First-principles data

Q: What does r²SCAN give for hexagonal zinc monoxide (P63mc) (wurtzite structure, in biaxial tension in (11-20), equal strains in the plane, free along its normal)?
A: The mean in-plane Cauchy stress at a biaxial strain of 12% is 23.7 GPa, the mean in-plane Cauchy stress at a biaxial strain of 13% is 24.7 GPa, the mean in-plane Cauchy stress at a biaxial strain of 13.5% is 25.0 GPa, the mean in-plane Cauchy stress at a biaxial strain of 14% is 24.7 GPa, the mean in-plane Cauchy stress at a biaxial strain of 14.2% is 23.6 GPa and the mean in-plane Cauchy stress at a biaxial strain of 14.5% is 23.4 GPa.

Q: What does r²SCAN give for tetragonal titanium monoaluminide (P4/mmm) (L10 structure, in biaxial tension in (100), equal strains in the plane, free along its normal) (remark: run without spin, though a magnetic state lies lower at the highest stress)?
A: The mean in-plane Cauchy stress at a biaxial strain of 0.8% is 1.45 GPa, the mean in-plane Cauchy stress at a biaxial strain of 2% is 3.22 GPa, the mean in-plane Cauchy stress at a biaxial strain of 4% is 5.72 GPa, the mean in-plane Cauchy stress at a biaxial strain of 6% is 7.90 GPa, the mean in-plane Cauchy stress at a biaxial strain of 8% is 9.46 GPa and the mean in-plane Cauchy stress at a biaxial strain of 9% is 9.85 GPa.

Task: estimate the r²SCAN result for rhombohedral lithium metatantalate (R3c) (LiNbO3-type structure, in biaxial tension in (0001), equal strains in the plane, free along its normal) (remark: the structure may change to another form before the highest stress; past the first instability in r2SCAN).
Answer: mean in-plane Cauchy stress at a biaxial strain of 12.8% 15.0 GPa, mean in-plane Cauchy stress at a biaxial strain of 13% 15.5 GPa, mean in-plane Cauchy stress at a biaxial strain of 13.2% 16.2 GPa, mean in-plane Cauchy stress at a biaxial strain of 13.5% 16.6 GPa, mean in-plane Cauchy stress at a biaxial strain of 13.8% 17.2 GPa and mean in-plane Cauchy stress at a biaxial strain of 14% 17.7 GPa